Task: estimate the HSE06 result for Sc4GaGeC2 (P-6m2).
Answer: electronic DOS in a window of about ±0.2 eV centered on the Fermi energy 0.205 states/eV per atom

Task: estimate the SG4 result for SrCuGe (I4₁md, tetragonal).
Answer: electronic DOS in a window of about ±0.2 eV centered on the Fermi energy 0.466 states/eV per atom

Q: What does N12 give for a ZrAuGa(001) slab (Pnma, orthorhombic) (11.8 Å slab)?
A: The electronic DOS in a window of about ±0.2 eV centered on the Fermi energy is 0.877 states/eV per atom.

Q: What does r2SCAN give for a NbV₆Mo₂(001) slab (C2/m, monoclinic) (8.7 Å slab)?
A: The electronic DOS in a window of about ±0.2 eV centered on the Fermi energy is 1.319 states/eV per atom.

Q: What does r2SCAN give for Pb2CGe (R3m)?
A: The electronic DOS in a window of about ±0.2 eV centered on the Fermi energy is 0.222 states/eV per atom and the mean Fermi velocity ⟨v_F⟩ is 5.758 10⁵ m/s.

Q: What does HSE06 give for a Pt₄Pd₃(010) slab (Immm, orthorhombic) (3.9 Å slab)?
A: The electronic DOS in a window of about ±0.2 eV centered on the Fermi energy is 1.071 states/eV per atom.

Task: estimate the PBEsol result for a TaCo₂Ni(0001) slab (R3̄m, rhombohedral) (12.3 Å slab).
Answer: electronic DOS in a window of about ±0.2 eV centered on the Fermi energy 0.877 states/eV per atom, spin polarization near E_F -53.78 % and largest on-site spin moment 0.836 μ_B

Task: estimate the r2SCAN+SOC result for LaAg₂Sn (P6₃/mmc, hexagonal).
Answer: electronic DOS in a window of about ±0.2 eV centered on the Fermi energy 0.676 states/eV per atom

Task: estimate the N12 result for the (11-20) surface of Co3Cu2Al2 (R3m) (6.5 Å film).
Answer: electronic DOS in a window of about ±0.2 eV centered on the Fermi energy 0.867 states/eV per atom, spin polarization near E_F -50.33 % and largest on-site spin moment 1.716 μ_B

Q: What does r2SCAN+D3(BJ)-ATM give for a ScSeS(100) slab (P2₁, monoclinic) (3.7 Å slab) (remark: doubtful: the cell's symmetry or starting geometry may have kept it from a lower structure)?
A: The electronic DOS in a window of about ±0.2 eV centered on the Fermi energy is 0.164 states/eV per atom.

Task: estimate the r2SCAN+SOC result for SmTlTe₂ (R3̄m, rhombohedral).
Answer: electronic DOS in a window of about ±0.2 eV centered on the Fermi energy 1.121 states/eV per atom, largest on-site spin moment 5.182 μ_B and magnitude of the largest atomic orbital magnetic moment 1.024 μ_B

Task: estimate the PBEsol result for the (11-20) surface of CrIr2Pd (R-3m) (6.7 Å film).
Answer: electronic DOS in a window of about ±0.2 eV centered on the Fermi energy 1.164 states/eV per atom

Task: estimate the PBEsol result for a Sc₄CoNi₃(110) slab (P4/mmm, tetragonal) (4.4 Å slab).
Answer: electronic DOS in a window of about ±0.2 eV centered on the Fermi energy 0.830 states/eV per atom and largest on-site spin moment 0.000 μ_B

Task: estimate the HSE06 result for the (0001) surface of TiAl (R-3m) (9.1 Å film).
Answer: electronic DOS in a window of about ±0.2 eV centered on the Fermi energy 0.279 states/eV per atom

Task: estimate the r2SCAN result for a Pd₆AuSb₂(010) slab (C2/m, monoclinic) (4.1 Å slab).
Answer: electronic DOS in a window of about ±0.2 eV centered on the Fermi energy 0.534 states/eV per atom

Q: What does r2SCAN give for a PdAuSn₆Sb₂(100) slab (C2, monoclinic) (17.4 Å slab)?
A: The electronic DOS in a window of about ±0.2 eV centered on the Fermi energy is 0.373 states/eV per atom.

Q: What does HSE06 give for a VW₂GeSi₅(010) slab (Fmm2, orthorhombic) (6.8 Å slab)?
A: The electronic DOS in a window of about ±0.2 eV centered on the Fermi energy is 0.452 states/eV per atom.

Q: What does HSE06 give for a CuIn₃(010) slab (P2₁/m, monoclinic) (15.8 Å slab)?
A: The electronic DOS in a window of about ±0.2 eV centered on the Fermi energy is 0.331 states/eV per atom.

Q: What does r2SCAN give for a (110) film of LaY₄Au₅ (about 10 Å thick, with silver in place of the outermost gold) (remark: doubtful)?
A: The electronic DOS in a window of about ±0.2 eV centered on the Fermi energy is 0.892 states/eV per atom.

Q: What does HSE06 give for Mo₂AsS₂ (P2₁/m, monoclinic)?
A: The electronic DOS in a window of about ±0.2 eV centered on the Fermi energy is 0.230 states/eV per atom.

Task: estimate the HSE06 result for La₃Rh₂CuIn₃ (P6̄2m, hexagonal).
Answer: electronic DOS in a window of about ±0.2 eV centered on the Fermi energy 0.553 states/eV per atom

Task: estimate the PBEsol result for a BaIn₃Bi(100) slab (I4mm, tetragonal) (4.9 Å slab) (remark: doubtful: the cells may differ in a second way, such as a distortion that only some of them made, so their differences needn't come from the stated change).
Answer: electronic DOS in a window of about ±0.2 eV centered on the Fermi energy 0.431 states/eV per atom

Q: What does PBEsol give for the (110) surface of Ba2YOsO6 (Fm-3m) (8.8 Å film) (remark: not the ground state)?
A: The electronic DOS in a window of about ±0.2 eV centered on the Fermi energy is 0.387 states/eV per atom, the spin polarization near E_F is -11.26 % and the largest on-site spin moment is 0.974 μ_B.

Q: What does r2SCAN give for a CuGePS(112̄0) slab (R3m, rhombohedral) (5.6 Å slab)?
A: The electronic DOS in a window of about ±0.2 eV centered on the Fermi energy is 0.341 states/eV per atom.

Q: What does N12 give for a Hf₅Te₄(110) slab (I4/m, tetragonal) (22.5 Å slab)?
A: The electronic DOS in a window of about ±0.2 eV centered on the Fermi energy is 0.553 states/eV per atom.

Q: What does r2SCAN+rVV10 give for CrIr (P6̄m2, hexagonal)?
A: The electronic DOS in a window of about ±0.2 eV centered on the Fermi energy is 0.842 states/eV per atom and the mean Fermi velocity ⟨v_F⟩ is 4.279 10⁵ m/s.

Q: What does HSE06 give for Co₂Pd₂Ni (R3m, rhombohedral) (remark: doubtful: the run may have ended in a false, metastable or unconverged electronic or spin state)?
A: The electronic DOS in a window of about ±0.2 eV centered on the Fermi energy is 0.503 states/eV per atom, the spin polarization near E_F is -49.58 % and the largest on-site spin moment is 2.189 μ_B.

Q: What does r2SCAN give for a Ta₂MnFe(110) slab (P4/mmm, tetragonal) (6.4 Å slab)?
A: The electronic DOS in a window of about ±0.2 eV centered on the Fermi energy is 0.841 states/eV per atom, the spin polarization near E_F is -6.51 % and the largest on-site spin moment is 3.001 μ_B.

Task: estimate the LDA result for YCoSb₂ (P4/nmm, tetragonal).
Answer: electronic DOS in a window of about ±0.2 eV centered on the Fermi energy 0.629 states/eV per atom, spin polarization near E_F 3.14 % and largest on-site spin moment 0.779 μ_B

Q: What does r2SCAN+rVV10 give for the (010) surface of YHfNi2Al4 (Amm2) (10.1 Å film)?
A: The electronic DOS in a window of about ±0.2 eV centered on the Fermi energy is 0.458 states/eV per atom.

Task: estimate the PBEsol result for an YbHgSn(112̄0) slab (P6₃mc, hexagonal) (9.6 Å slab) (remark: doubtful: the cells may differ in a second way, such as a distortion that only some of them made, so their differences needn't come from the stated change).
Answer: electronic DOS in a window of about ±0.2 eV centered on the Fermi energy 2.311 states/eV per atom

Task: estimate the optB88-vdW result for a Nb₈Au(100) slab (I4/mmm, tetragonal) (4.8 Å slab).
Answer: electronic DOS in a window of about ±0.2 eV centered on the Fermi energy 1.000 states/eV per atom